Calculated properties

Compound & Symmetry & Method & Result \\
\hline
Ba₃Fe₂SnO₉ & P-3m1 & M06-SX & largest atomic spin magnetic moment 3.910 μ_B \\
MgZn₃S₂Se₂ & Cmm2 & HSE & effective mass of electrons 0.19 mₑ \\
Cs2S5 & C2/m & LMBJ & computed Eg (direct) 2.083 eV \\
BaLa₂O₄ & Cmcm & vdW-DF2 & effective mass of electrons 0.78 mₑ \\